With MS1, we obtain for Y₂CuAl (space group P4/mmm) a density of states within about 0.2 eV of the Fermi energy of 0.666 states/eV per atom and an average electron speed at the Fermi level of 3.642 10⁵ m/s.
Calculations on α′-Ag₃In (space group Pm3̄m) (+1.2% uniaxial strain parallel to [110]) with LDA (VWN) yield a density of states within about 0.2 eV of the Fermi energy of 0.298 states/eV per atom and an average electron speed at the Fermi level of 12.19 10⁵ m/s.
With HSE06, we obtain for PtCu₃Al₄ (space group Im3̄m) a density of states within about 0.2 eV of the Fermi energy of 0.172 states/eV per atom.
With LDA, we obtain for NbTiSnS₆ (space group P3m1) a density of states within about 0.2 eV of the Fermi energy of 0.305 states/eV per atom.